Simulation summary

[r²SCAN] Ni3Pb2S2 in R-3m, zinc replacing nickel (ZnNi), 1 in every 12 substituted: length of lattice vector a = 5.676 Å, c = 13.67 Å, average distance from the dopant site to its 2 nearest neighbors = 2.241 Å, ΔV_atom/V_atom = 1.907 %
[HSE06+D3] Sn3GeS4Se4 in Pm: length of lattice vector a = 6.231 Å, b = 3.675 Å, c = 12.69 Å, D_calc = 4.988 g/cm^3, mean nearest-neighbour distance = 2.541 Å, β angle of the conventional unit cell = 90.52 degrees
[r²SCAN] Ti2NbAl9 in Immm: length of lattice vector a = 3.821 Å, b = 8.587 Å, c = 11.47 Å, D_calc = 3.805 g/cm^3, mean nearest-neighbour distance = 2.700 Å, closest atom–atom distance = 2.692 Å
[r²SCAN] Cd2HgZn5S8 in Cm: length of lattice vector a = 14.66 Å, b = 3.918 Å, c = 13.72 Å, β angle of the conventional unit cell = 118.2 degrees
[HSE06] double perovskite MgLa2GeO6, tellurium replacing magnesium (TeMg), 1 in every 4 substituted: length of lattice vector a = 5.671 Å, c = 13.15 Å, average distance from the dopant site to its 6 nearest neighbors = 2.326 Å, ΔV_atom/V_atom = 4.598 %
[PBEsol] rocksalt InAs, germanium replacing indium (GeIn), 1 in every 16 substituted: length of lattice vector a = 5.637 Å, average distance from the dopant site to its 6 nearest neighbors = 2.719 Å, ΔV_atom/V_atom = -1.024 %
[HSE06] MgAu2O4 in C2/c: length of lattice vector a = 8.055 Å, b = 10.26 Å, c = 5.695 Å
[r2SCAN+D3(BJ)] PtTa2Se6 in C2/m: length of lattice vector a = 12.58 Å, b = 3.383 Å, c = 10.46 Å, D_calc = 8.588 g/cm^3, mean nearest-neighbour distance = 2.523 Å, β angle of the conventional unit cell = 116.5 degrees